Crystal; Case; Functional; Remark; Mean bond length of OH bound to 2 cations (at the face with the higher vacuum level) [Å]; Mean Bader charge of OH bound to 2 cations (at the face with the higher vacuum level) [e]; Mean Bader charge of H2O bound to no cations (at the face with the higher vacuum level) [e]; Mean bond length of H2O bound to 1 cation (at the face with the higher vacuum level) [Å]; Mean Bader charge of H2O bound to 1 cation (at the face with the higher vacuum level) [e]
a free-standing (-111) film of 8 cation layers cut from monoclinic (P21/c) Hf0.5Zr0.5O2; Hf and Zr in alternate planes, with 4 H2O taken up on each face per 44 Å² cell; r2SCAN+rVV10; "not checked against measurements; some molecules are loosely bound and turn easily; sensitive to the arrangement of H"; 2.18; -0.69; -0.01; 2.33; 0.01